DFT results

With optB88-vdW//r2SCAN+rVV10, we obtain for the reaction MoO2Cl2 → MoO2Cl* + Cl* on bare (110) face of molybdenum (1.12 nm² supercell) (remark: not checked against measurements; other bonds change too) a reaction energy before product desorption, relative to the separated reactants, with the surface annealed of -5.30 eV.